compound	system	theory	WF [eV]
TiPt3	thin film exposing the (100) face, about 8 Å thick	GGA-PBEsol	4.92
Ti3Zn2O	(001) film, about 8 Å thick (on the ordered crystal's own axes), with Hf for the outermost Ti	GGA-PBEsol	3.62
BaSrCuGe	thin film exposing the (11-20) face, about 9 Å thick (on the ordered crystal's own axes), with Li for the outermost Ba	SOGGA	3.05
CsReCl6	thin film exposing the (11-20) face, about 14 Å thick (on the ordered crystal's own axes), with I for the outermost Cl	GGA-PBEsol	5.81